DFT results

According to r²SCAN, neutral antisite Lu on the Ru sublattice (Lu_Ru) (site 1 of 2) in orthorhombic Ru₃LuC (Cmmm) (under +2.4% of biaxial strain in the (110) plane (on the ordered crystal's own axes), 30-atom cell, from the pure elements) (remark: doubtful: it includes the strain energy of another functional's geometry) has a formation energy of 0.43 eV.

At the SevenNet-0 (machine-learned potential) level, the neutral O vacancy (V_O) (next to 2 Ti) in tetragonal lead titanate (30-atom cell, from the pure elements) (remark: doubtful: it relaxed to a cell whose proportions differ from the given one's by over 8%) shows a formation energy of 4.93 eV.

According to GGA-PBE, a neutral Ca interstitial (Caᵢ) in orthorhombic AgCa (Cmcm) (24-atom cell, Ca-rich) has a formation energy of 1.87 eV.

According to SevenNet-l3i5 (machine-learned potential), the neutral O vacancy (V_O) (site 2 of 2) in trigonal InCu₂ScO₄ (P3̄m1) (32-atom cell, from the pure elements) has a formation energy of 3.96 eV.

According to GGA-PBEsol, the neutral In vacancy (V_In) in trigonal In₂Ti₄CN (P3̄m1) (32-atom cell, from the pure elements) has a formation energy of 2.46 eV.

At the PET-OMat-S (machine-learned potential) level, a neutral C vacancy (site 2 of 2) in Zr5Al2C3 (R-3m) (30-atom cell, from the pure elements) shows a formation energy of 2.84 eV.

At the WC level, the neutral Ba vacancy (V_Ba) in rhombohedral TaLaBa₂O₆ (R3̄) (40-atom cell, from the pure elements) (remark: doubtful: it includes the strain energy of another functional's geometry) shows a formation energy of 8.48 eV.

According to PET-OMat-S+D3(BJ) (machine-learned potential), a neutral Ca interstitial (Caᵢ) in rhombohedral calcium sulfide (R3̄m) (under +1.2% of biaxial strain in the (111) plane, 32-atom cell, Ca-rich) has a formation energy of 3.82 eV.